First-principles data

formula, space group, method, remark, net magnetic moment [μB per atom]
GePH2, I4_1, r2SCAN, -, 0.0
PdSCl, C2/m, rev-vdW-DF2, -, 0.0
NiLa2Sb2, P6_3/mmc, r2SCAN, -, 0.0
Rb3FeF5, P4/mmm, r2SCAN+U, -, 0.0
CuNdSe2, P2_1/c, PBE, 4f moments left out, 0.0
α-lithium nitride, -, r2SCAN, -, 0.0
ordered In0.5Ga0.5S, Pmn2_1, r2SCAN, -, 0.0
Cd2CO6Se, P2_1/m, r2SCAN, -, 0.0
PdVTiSb3, R3c, r2SCAN, -, 0.4
AgKTe2, P4/mbm, HSEsol, -, 0.0
cerium disilicide (CeSi2), P6/mmm, r2SCAN, -, 0.0
cubic Laves phase Ir2Sc, -, r2SCAN, -, 0.0
AIS (AgInS2), R-3m, r2SCANh, -, 0.0
NaB2F7, Cm, r2SCAN, -, 0.0
Fe2Mn2Ge, Cmcm, r2SCAN, -, 0.0
δ-hafnium mononitride, -, PBE, -, 0.0
L12 AuCu3, Pm-3m, r2SCAN, -, 0.0
NH4I3, R3m, r2SCAN+D4, -, 0.0
W3Ba2Na2O12, P1, r2SCAN, -, 0.0
Sn2CdFeCa2, P4/nmm, r2SCAN, -, 0.0
Tl4Cs5I9, I4/mmm, PBE, -, 0.0
tin(II) sulfide (SnS), P6_3mc, r2SCAN, -, 0.0
Mg3BaSe4, P-3m1, r2SCAN, -, 0.0
ordered CaCd0.5Zn1.5, R-3m, r2SCAN, -, 0.0